Calculated properties

## Cd2Hg2ZnSe5 in I-4m2, (100) surface, 6.4 Å film
hybrid DFT (HSE06) results
ionization potential: 5.74 eV